Computed values

transition-state theory on rev-vdW-DF2//r2SCAN+rVV10 gives MoOF4 adsorbed on a full inhibitor layer of acetic acid (bound by AcOH + OH* → C2H3O2* + H2O; 3.4 per nm²), less one molecule per cell, on amorphous SiO2 with 4.1 OH per nm² (1.45 nm² cell) (remark: not checked against measurements; one patch of a glass that a learned potential made; the slab has a lower form; with estimated vibrations) an Arrhenius desorption activation energy of the intact molecule at 400 °C of 0.81 eV, a base-10 logarithm of the rate constant for desorption of the intact molecule in s⁻¹ at 250 °C of 10.0, a base-10 logarithm of the rate constant for desorption of the intact molecule in s⁻¹ at 400 °C of 11.8 and a base-10 logarithm of the rate constant for desorption of the intact molecule in s⁻¹ at 550 °C of 12.9.

transition-state theory on optB88-vdW//r2SCAN+rVV10 predicts that trichloro(cyclopentadienyl)hafnium adsorbed on a full inhibitor layer of acetic acid (bound by AcOH + NH2* → C2H3O2* + NH3; 4.3 per nm²) on amorphous Si3N4 with surface densities of 4.3 NH2 and 4.3 NH per nm² (surface cell area 1.16 nm²) (remark: not checked against measurements; one patch of a glass that a learned potential made; the slab has a lower form; with estimated vibrations) has an Arrhenius desorption activation energy of the intact molecule at 250 °C of 1.02 eV, a base-10 logarithm of the rate constant for desorption of the intact molecule in s⁻¹ at 150 °C of 8.6, a base-10 logarithm of the rate constant for desorption of the intact molecule in s⁻¹ at 250 °C of 10.9 and a base-10 logarithm of the rate constant for desorption of the intact molecule in s⁻¹ at 350 °C of 12.5.